Calculations on the reaction RuCp(CO)2* → Ru(CO)2* + (Cp)* on Ru(0001) with harmonic transition-state theory on rev-vdW-DF2 (remark: this method missed its lab check on barriers; a ligand is bound by another atom than usual; a much lower path may exist; DFT didn't follow the whole path) yield a log₁₀(k_−1/s⁻¹), reverse step, per site with θ = 1 for each reacting adsorbate, T = 300 °C of 2.0.